cubic ZnO (zinc oxide) in F$\bar{4}$3m, -3% (111) biaxial strain, out-of-plane dimension fixed; HSE06@PBE; calculated smallest direct gap 2.583 eV; vs measured: unstrained ZnO (zinc blende, F-43m): band gap = 3.27 eV
wurtzite AlN; GW (G₀W₀@PBEsol); calculated smallest direct gap 5.765 eV; vs measured: band gap = 6.28 eV (wurtzite, 300 K)